DFT results

When dhcp iron(I) hydride is calculated with DFT-PBEsol, the net magnetization is 0.93 μB/atom. In the lab, FeH (ε' (double hcp), P63/mmc) shows a saturation moment per atom of 1.1 μB (0 K, approximate, x about 1). When the (110) LaYRuCu surface (F4̄3m) (7.3 Å film) is calculated with vdW-DF3-opt1 (remark: doubtful: it includes the strain energy of another functional's geometry), the surface energy σ is 1.22 J m⁻².